Formula; Space group; System; Functional; Result
InWO4; C2/m; -; DFT-HSE06; average volume per atom 12 Å^3/atom
AlGaTi; I4_1/amd; (001) surface plane, 12.0 Å thick film; PET-OMat-S (machine-learned potential); surface formation energy 1.6 J/m^2
CaTaGe; P4/nmm; -; DFT-r2SCAN; "a 4.057 Å; c-axis length 7.999 Å"
La6GeTe3S2; C2/m; Se substituting for Te (site 2 of 2), 1 in 9; r²SCAN+SOC; electronic DOS in a window of about ±0.4 eV centered on the Fermi energy 0.457 states/eV per atom